First-principles data

When rhombohedral CsLuSTe (R3m) is calculated with DFT-PBEsol, the ΔEf is -1.55 eV per atom.
We ran MACE-MPA-0 (machine-learned potential) on Cs2Li2ThO4 (C2/m) and found that its ΔEf is -2.39 eV per atom.
We ran DFT-HSE06 on tetragonal NbAu₂ (I4/mmm) (remark: doubtful: it includes the strain energy of another functional's geometry) and found that its ΔEf is 0.00 eV per atom.
When orthorhombic IrCu₂Al₃ (Cmmm) is calculated with DFT-r2SCAN, the ΔEf is -0.51 eV per atom.